Calculated properties

With r2SCAN+rVV10, we obtain for Sb substituting for Al in AlTi3C2 [P63/mmc] (1 out of 8) a substitution energy of -0.69 eV. With PET-OMat-S (machine-learned potential), we obtain for Lu substituting for Pd in pyrite-type PdN2 (1 out of 8) a substitution energy of -3.85 eV.